Q: What does r2SCAN+rVV10 give for L10 NbIr(101) grown on orthorhombic PtSi(011)?
A: The work of separation is 3.09 J/m2, the minimum interfacial distance is 2.28 Å and the contact potential V_c is -0.759 eV.

Q: What does r2SCAN+rVV10 with HSE06 band edges give for Pnma YF3(101) on Fm-3m CdF2(111)?
A: The ΔE_v (YF3 relative to CdF2) is -1.00 eV and the ΔE_c (YF3 relative to CdF2) is 4.09 eV.

Task: estimate the r2SCAN+rVV10 result for Ir(111) on GaPO4(01−12) (berlinite structure) (remark: this method failed a lab check: a work of adhesion's change between two substrates).
Answer: work of separation 1.08 J/m2, interfacial work of adhesion (bounded above by 2γ of the metal) 1.08 J/m2 and contact angle 129 deg

Task: estimate the a dielectric-dependent hybrid+SOC result for the interface of β-Al1.5Ga0.5O3 with β-AlGaO3, coherently strained to (001)-oriented β-Al1.5Ga0.5O3.
Answer: ΔE_c (β-AlGaO3 relative to β-Al1.5Ga0.5O3) -0.403 eV, theoretical E_g(β-Al1.5Ga0.5O3) 7.04 eV and theoretical E_g(β-AlGaO3) 6.47 eV

Q: What does r2SCAN+rVV10 with HSE06 band edges give for cubic Cu3Au(100) on a PbFCl-type LaSF(101) substrate, coincidence cell 3 (remark: this method failed a lab check: a barrier's change between two metals on one substrate)?
A: The φ_Bn is -0.0381 eV and the φ_Bp is 2.39 eV.

Q: What does HSE06+SOC give for the interface of Mg0.125Zn0.875O with ZnO, coherently strained to (10−10)-oriented GaN (remark: this method failed a lab check: barrier for holes)?
A: The ΔE_v (Mg0.125Zn0.875O relative to ZnO) is -0.101 eV.

Q: What does r2SCAN+rVV10 with HSE06 band edges give for the cubic HfO2(110)/zinc-blende ZnTe(110) interface?
A: The ΔE_v (HfO2 relative to ZnTe) is -2.59 eV and the ΔE_c (HfO2 relative to ZnTe) is 0.808 eV.

Q: What does r2SCAN+rVV10 with HSE06 band edges give for the α-In2Se3 monolayer (octahedral In down)/Cu(110) interface (remark: this method failed a lab check: a barrier's change between two contacts, against spectra)?
A: The φ_Bn is -0.502 eV and the φ_Bp is 2.04 eV.